Simulation summary

Cl- and NH-bearing β-Si3N4(0001) (6.0 and 6.0 per nm² respectively), recoil ejection of SiCl from the surface, outward momentum normal to the surface imparted to the entire SiCl moiety, attached via 3 Si–N bonds with its Si lying 1.80 Å beneath the topmost atom, 1.50 nm² simulation cell, 0 K by r²SCAN molecular dynamics (remark: not checked against measurements; it's so stretched that it may come apart) -> outward kinetic energy left to the SiCl once it has escaped (estimated after a recoil of 35.09 eV) 14.11 eV